Computed values

Q: What does r²SCAN give for triclinic Ta9V3Nb2 (P1)?
A: The DOS near EF (about ±0.4 eV) is 1.384 states/eV per atom and the E_mix (ref. Ta6Nb and V6Nb, both R-3) is 29.62 meV atom⁻¹.

Task: estimate the HSE12s result for cubic LaYIrZn (F-43m).
Answer: DOS near EF (about ±0.4 eV) 0.458 states/eV per atom

Task: estimate the r2SCAN+D3(BJ)-ATM result for rhombohedral Ca2RuGa (R3m).
Answer: DOS near EF (about ±0.4 eV) 0.630 states/eV per atom

Q: What does GGA-PBEsol give for a substitutional W impurity at the vanadium site (W_V) (4-fold site) in triclinic MgV4O10 (P-1) (1 in 8)?
A: The DOS near EF (about ±0.4 eV) is 0.312 states/eV per atom, the spin polarization near EF is 83.37 %, the total spin moment ms of the cell is 5 μ_B and the highest spin moment of any atom is 0.946 μ_B.